Calculated properties

r²SCAN gives the (112) facet of tetragonal MoSi$_2$ (space group I4/mmm) (C11b structure, 15.7 Å slab, relaxed in the 1×1 cell, cut between atomic planes 0.67 Å apart, with Si outermost on both sides, for the Si atom 1.43 Å below the outermost atom) a vertical shift from the bulk lattice site (positive towards the vacuum) of -0.09 angstrom, a lateral atomic relaxation from the bulk-truncated position of 0.00 angstrom, a net Bader charge of -0.24 e and a closest Si–Si separation of 2.347 angstrom.
PBEsol predicts that the [1$\bar{1}$0]-oriented step edge on the (110) face of cubic AlNi (space group Pm$\bar{3}$m) (unreconstructed, one layer high, from the vicinal (3 3 -1) surface with terraces 8.6 Å wide, second lowest-energy edge termination in PBEsol at midway chemical potentials, whose least coordinated atom is Ni with 7 neighbours, with 0.5 fewer Al atoms per period than the crystal and its terraces would have, for the Ni atom with 13 neighbours within 2.98 Å) has a displacement u$_⊥$ from the bulk lattice site (normal to the vicinal plane, positive outwards) of 0.08 angstrom, an average change from bulk in the lengths of bonds to neighboring atoms of 0.2 % and a centre of the occupied d band (ε$_d$ − E$_F$) of -2.06 eV.
r²SCAN gives the (11$\bar{2}$0) facet of rhombohedral NbLiO$_3$ (space group R3c) (LiNbO3-type structure, 15.4 Å slab, relaxed in the 1×1 cell, a corrugated cut whose sides interlock by 0.73 Å, with O outermost on both sides, for the O atom 0.71 Å below the outermost atom) (remark: a lower structure may be missing) a vertical shift from the bulk lattice site (positive towards the vacuum) of -0.08 angstrom, a lateral atomic relaxation from the bulk-truncated position of 0.19 angstrom, a net Bader charge of -1.05 e and a shortest O-Nb interatomic distance of 1.75 angstrom.
r²SCAN predicts that the (100) facet of cubic Si (space group Fd$\bar{3}$m) (19.0 Å slab, relaxed in the 1×1 cell, cut between atomic planes 1.36 Å apart, for the Si atom 1.18 Å below the outermost atom) has a vertical shift from the bulk lattice site (positive towards the vacuum) of 0.02 angstrom, a lateral atomic relaxation from the bulk-truncated position of 0.01 angstrom, a net Bader charge of -0.10 e and a closest Si–Si separation of 2.358 angstrom.
PBEsol gives the B step (close-packed, with a triangular microfacet) on the (111) surface of NiSi2 (fluorite structure, unreconstructed, terrace ending in a whole Si-Ni-Si layer, one layer high, from the vicinal (553) surface with terraces 14.3 Å wide, second lowest-energy edge termination in PBEsol at midway chemical potentials, whose least coordinated atom is Ni with 4 neighbours, with 1 fewer Si atom per period than the crystal and its terraces would have, for the Si atom with 8 neighbours within 2.80 Å) a displacement u$_⊥$ from the bulk lattice site (normal to the vicinal plane, positive outwards) of 0.05 angstrom and an average change from bulk in the lengths of bonds to neighboring atoms of 0.3 %.
PBEsol predicts that the B step (close-packed, with a triangular microfacet) on the (111) surface of Ir (space group Fm-3m) (unreconstructed, one layer high, from the vicinal (221) surface with terraces 7.8 Å wide, mean over the Ir atoms with 9 neighbours within 3.25 Å) has a displacement u$_⊥$ from the bulk lattice site (normal to the vicinal plane, positive outwards) of -0.07 angstrom, an average change from bulk in the lengths of bonds to neighboring atoms of -1.2 % and a centre of the occupied d band (ε$_d$ − E$_F$) of -3.27 eV.
PBEsol gives the step along [011] on the Al-ended (100) surface of RuAl (space group Pm-3m) (unreconstructed, one layer high, from the vicinal (3 -1 1) surface with terraces 6.3 Å wide, second lowest-energy edge termination in PBEsol at midway chemical potentials, whose least coordinated atom is Al with 4 neighbours, with 1 more Al atom per period than the crystal and its terraces would have, for the Al atom with 9 neighbours within 3.09 Å) a displacement u$_⊥$ from the bulk lattice site (normal to the vicinal plane, positive outwards) of -0.13 angstrom and an average change from bulk in the lengths of bonds to neighboring atoms of -1.2 %.
PBEsol predicts that the open [11$\bar{2}$] step on the (111) surface of CoSi$_2$ (fluorite structure, unreconstructed, terrace ending in a whole Si-Co-Si layer, one layer high, from the vicinal (132) surface with terraces 7.5 Å wide, lowest-energy edge termination in PBEsol at midway chemical potentials, whose least coordinated atom is Si with 5 neighbours, with 1 more Si atom per period than the crystal and its terraces would have, mean over the Co atoms with 7 neighbours within 2.76 Å) has a displacement u$_⊥$ from the bulk lattice site (normal to the vicinal plane, positive outwards) of 0.04 angstrom, an average change from bulk in the lengths of bonds to neighboring atoms of -0.3 % and a centre of the occupied d band (ε$_d$ − E$_F$) of -2.21 eV.
r²SCAN+rVV10 predicts that the (10$\bar{1}$0) facet of hexagonal C (space group P6$_3$/mmc) (graphitic structure, 17.0 Å slab, relaxed in the 1×1 cell, a cut that shares one atomic plane's atoms between the two sides, for the C atom 1.23 Å below the outermost atom) (remark: may depend on the slab's thickness; r2SCAN probably overstates the clean faces' magnetism) has a vertical shift from the bulk lattice site (positive towards the vacuum) of -0.03 angstrom, a lateral atomic relaxation from the bulk-truncated position of 0.02 angstrom, a net Bader charge of -0.03 e and a closest C–C separation of 1.422 angstrom.
PBEsol gives the [010]-oriented step edge on the (100) face of cubic Mo (space group Im$\bar{3}$m) (unreconstructed, one layer high, from the vicinal (901) surface with terraces 14.1 Å wide, for the Mo atom with 11 neighbours within 3.25 Å) a displacement u$_⊥$ from the bulk lattice site (normal to the vicinal plane, positive outwards) of 0.02 angstrom, an average change from bulk in the lengths of bonds to neighboring atoms of -1.1 % and a centre of the occupied d band (ε$_d$ − E$_F$) of -2.46 eV.
PBEsol predicts that the type A step (close-packed edge, {100}-type riser) between (111) terraces of ScAl$_3$ (L12 structure, unreconstructed, one layer high, from the vicinal (223) surface with terraces 11.6 Å wide, lowest-energy edge termination in PBEsol at midway chemical potentials, whose least coordinated atom is Sc with 7 neighbours, with 0.33 more Sc atoms per period than the crystal and its terraces would have, mean over the Al atoms with 9 neighbours within 3.46 Å) has a displacement u$_⊥$ from the bulk lattice site (normal to the vicinal plane, positive outwards) of 0.14 angstrom and an average change from bulk in the lengths of bonds to neighboring atoms of 0.7 %.
PBEsol predicts that the [1$\bar{1}$0]-oriented step edge on the (110) face of WSi$_2$ (C11b structure, unreconstructed, one layer high, from the vicinal (1 1 -1) surface with terraces 7.8 Å wide, lowest-energy edge termination in PBEsol at midway chemical potentials, whose least coordinated atom is Si with 5 neighbours, with 1 more Si atom per period than the crystal and its terraces would have, mean over the Si atoms with 8 neighbours within 3.13 Å) has a displacement u$_⊥$ from the bulk lattice site (normal to the vicinal plane, positive outwards) of 0.04 angstrom and an average change from bulk in the lengths of bonds to neighboring atoms of 0.2 %.
PBEsol predicts that the close-packed step with a square microfacet (A-step) on the N termination of the (111) surface of cubic TiN (space group Fm$\bar{3}$m) (unreconstructed, one layer high, from the vicinal (112) surface with terraces 6.9 Å wide, lowest-energy edge termination in PBEsol at midway chemical potentials, whose least coordinated atom is N with 3 neighbours, with 0.33 fewer N atoms per period than the crystal and its terraces would have, for the Ti atom with 5 neighbours within 2.53 Å) has a displacement u$_⊥$ from the bulk lattice site (normal to the vicinal plane, positive outwards) of -0.11 angstrom, an average change from bulk in the lengths of bonds to neighboring atoms of -4.2 % and a centre of the occupied d band (ε$_d$ − E$_F$) of -3.64 eV.
PBEsol predicts that the [1$\bar{1}$0]-oriented step edge on the (110) face of cubic W (space group Im$\bar{3}$m) (unreconstructed, one layer high, from the vicinal (9 9 -2) surface with terraces 14.2 Å wide, for the W atom with 9 neighbours within 3.28 Å) has a displacement u$_⊥$ from the bulk lattice site (normal to the vicinal plane, positive outwards) of -0.13 angstrom, an average change from bulk in the lengths of bonds to neighboring atoms of -2.1 % and a centre of the occupied d band (ε$_d$ − E$_F$) of -2.45 eV.
PBEsol predicts that a kink in a close-packed, triangular-microfaceted step of type B bounding the (111) terrace of cubic Cu (space group Fm$\bar{3}$m) (unreconstructed, from the vicinal (13 15 7) surface with kinks 8.8 Å apart and terraces 7.3 Å wide, for the Cu atom with 8 neighbours within 3.03 Å) has a displacement u$_⊥$ from the bulk lattice site (normal to the vicinal plane, positive outwards) of -0.08 angstrom, an average change from bulk in the lengths of bonds to neighboring atoms of -1.1 % and a centre of the occupied d band (ε$_d$ − E$_F$) of -2.51 eV.
r²SCAN predicts that the (111) facet of cubic CaF$_2$ (space group Fm$\bar{3}$m) (fluorite-type structure, 15.7 Å slab, relaxed in the 1×1 cell, cut between atomic planes 1.57 Å apart, with F outermost on both sides, for the Ca atom 0.80 Å below the outermost atom) has a vertical shift from the bulk lattice site (positive towards the vacuum) of -0.01 angstrom, a lateral atomic relaxation from the bulk-truncated position of 0.00 angstrom, a net Bader charge of 1.70 e and a shortest Ca-F interatomic distance of 2.336 angstrom.